Simulation summary

Task: estimate the LAK on r²SCAN geometries result for an In atom (bonded to 6 O; 3.48 Å from the defect) at an O vacancy (charge +2; the missing O was bonded to 1 In, 1 Ga and 1 Zn; nearest metals Ga at 2.1 Å, In at 2.5 Å, Zn at 2.5 Å, In at 3.3 Å and Ga at 3.4 Å) in low-density a-InGaZnO4 model with ρ = 4.75 g·cm⁻³ (remark: such values missed their lab check, which had only other elements; a learned potential made the glass).
Answer: quadrupole coupling C_Q of ¹¹⁵In -138 MHz